crystal & symmetry & method & result & measured \\
\hline
Ca2V2O7 & Pnma & r²SCAN+U & ρ 3.05 g/cm³; energy above the convex hull of competing phases 25 meV per atom & - \\
half-Heusler titanium cobalt antimonide & - & r²SCAN & ρ 7.57 g/cm³; energy above the convex hull of competing phases -280 meV per atom; energy of cohesion 4.64 eV per atom & - \\
rhombohedral CsNaGd2S4 & R-3m, #166 & r²SCAN+rVV10 & ρ 4.79 g/cm³; energy above the convex hull of competing phases 4 meV per atom; energy of cohesion 4.97 eV per atom & - \\
mullite-type Bi2Ga4O9 & - & r²SCAN & ρ 7.14 g/cm³; energy above the convex hull of competing phases -21 meV per atom; energy of cohesion 4.61 eV per atom & - \\
tetragonal Na2CdGeSe4 & I-4, #82 & r²SCAN+rVV10 & ρ 4.10 g/cm³; energy above the convex hull of competing phases 27 meV per atom; energy of cohesion 3.13 eV per atom & - \\
triclinic (OF2)(PF5) & P-1, #2 & r²SCAN+rVV10 & ρ 2.48 g/cm³; energy of cohesion 3.29 eV per atom & - \\
triclinic Sn4WO11 & P-1, #2 & PBEsol & ρ 7.19 g/cm³; energy above the convex hull of competing phases 29 meV per atom & - \\
GeO2 & Pa-3 & r²SCAN & ρ 6.72 g/cm³; energy above the convex hull of competing phases 238 meV per atom; energy of cohesion 4.77 eV per atom & GeO2 (phase not stated): density = 4.25 g/cm³, cohesive energy = 5.01 eV per atom (heats of formation) \\
RbKNaAlH2F4 & P42/mmc & r²SCAN+rVV10 & ρ 3.13 g/cm³; energy above the convex hull of competing phases 18 meV per atom; energy of cohesion 3.93 eV per atom & - \\
triclinic MnV5O12 & P1, #1 & r²SCAN+U & ρ 4.73 g/cm³ & - \\
rhombohedral SmBiO3 & R-3, #148 & HSE06 & ρ 8.24 g/cm³; energy above the convex hull of competing phases 50 meV per atom & - \\
tetragonal osmium tetraboride (OsB4) & P42/nmc, #137 & r²SCAN & ρ 9.77 g/cm³; energy above the convex hull of competing phases 96 meV per atom; energy of cohesion 6.62 eV per atom & - \\
tetragonal Pd2Bi3 & I4/mmm, #139 & r²SCAN+rVV10 & ρ 11.99 g/cm³; energy of cohesion 3.50 eV per atom; D(EF) 0.296 per eV per atom & - \\
tetragonal K3CoO4 & I-42m, #121 & r²SCAN+U & ρ 2.77 g/cm³; energy above the convex hull of competing phases 111 meV per atom & - \\
cubic TlMgBO3 & P213, #198 & r²SCAN & ρ 5.77 g/cm³; energy above the convex hull of competing phases 62 meV per atom; energy of cohesion 5.35 eV per atom & - \\
Nb2FeCo3Sb3 & Imm2 & r²SCAN & ρ 8.46 g/cm³; energy above the convex hull of competing phases 93 meV per atom; energy of cohesion 4.60 eV per atom & - \\
cubic In4Al3Si3O12Br & P-43n, #218 & r²SCAN+rVV10 & ρ 3.63 g/cm³; energy of cohesion 5.57 eV per atom & - \\
cubic Cu6Sn4Si6P12S & I-43m, #217 & r²SCAN & ρ 4.38 g/cm³; energy above the convex hull of competing phases 33 meV per atom; energy of cohesion 3.93 eV per atom & - \\
La3CuN3 & P4/mmm & r²SCAN & ρ 6.95 g/cm³; energy above the convex hull of competing phases 25 meV per atom; D(EF) 0.20 per eV per atom & - \\
trigonal CsK4Ba & P-3m1, #164 & r²SCAN & ρ 1.46 g/cm³; energy above the convex hull of competing phases 43 meV per atom; energy of cohesion 0.98 eV per atom; D(EF) 1.02 per eV per atom & - \\
primitive tetragonal YRh4B4 & - & r²SCAN & ρ 8.64 g/cm³; energy above the convex hull of competing phases 19 meV per atom; energy of cohesion 6.27 eV per atom; D(EF) 0.47 per eV per atom & - \\
K4NaLiP18 & P1 & r²SCAN & ρ 1.95 g/cm³; energy above the convex hull of competing phases 16 meV per atom; energy of cohesion 3.19 eV per atom & - \\
cubic Cs6RbNaPb8 & Pa-3, #205 & r²SCAN+rVV10 & ρ 5.53 g/cm³; energy above the convex hull of competing phases 19 meV per atom; energy of cohesion 2.34 eV per atom & - \\
HgZn2 & Cmcm & r²SCAN+rVV10 & ρ 10.49 g/cm³; energy above the convex hull of competing phases 81 meV per atom; energy of cohesion 1.29 eV per atom; D(EF) 0.20 per eV per atom & - \\